Calculated properties

crystal & system & functional & remark & quadrupole coupling C_Q of ¹¹⁵In [MHz] & field-gradient asymmetry η \\
\hline
amorphous InGaZnO4 & In atom (bonded to 5 O at 2.06 to 2.51 Å), defect-free, quenched sample 4 & r²SCAN & such values missed their lab check, which had only other elements; a learned potential made the glass & 292 & 0.30 \\